Computed values

| Compound | Space group | Case | Theory | Result |
|---|---|---|---|---|
| B2 RhIn | - | substitutional cadmium impurity at the indium site, 1/16 substitution | PBEsol+DMFT | largest lasting moment of a d shell in the paramagnet 0.068 μB; largest instantaneous moment of a d shell 1.143 μB |
| orthorhombic Y4PtAl3 | Pmm2, no. 25 | - | HSE06 | density of states within about 0.4 eV of the Fermi level 0.610 states/eV per atom |
| tetragonal Mg2Au9Ag | P4/mmm, no. 123 | neutral silver self-interstitial, 48-atom simulation cell | OFR2 | density of states within about 0.4 eV of the Fermi level 0.294 states/eV per atom |
| trigonal Ge2As2Te5 | P-3m1, no. 164 | substitutional tin impurity at the germanium site, Sn doping level: 25% | r2SCAN+rVV10 | lattice constant a 4.138 Å; lattice constant c 17.02 Å; mean distance from the doped site to its 6 nearest neighbours 3.092 Å; change in volume per atom 2.423 % |